Computed values

We ran HSE06 on ZrSi7C3Ge5 (R3m, #160) (remark: doubtful: it includes the strain energy of another functional's geometry) and found that its formation energy from the elements is 0.27 eV/atom.